DFT results

An In atom (with a share of the trapped electrons; neighbours O at 2.19, 2.25 and 2.28 Å; nearest metal In at 2.80 Å; 1.86 Å from the defect) at an O vacancy (charge 0; the missing O was bonded to 2 In and 1 Ga; nearest metals In at 1.9 Å, In at 1.9 Å, Ga at 3.0 Å, In at 3.1 Å and Ga at 3.5 Å) in InGaZnO4 (amorphous) was studied in r2SCAN ΔSCF (remark: not checked against measurements; a learned potential made the glass), where its In 3d binding energy relative to the average for indium in the defect-free film equals -0.17 eV.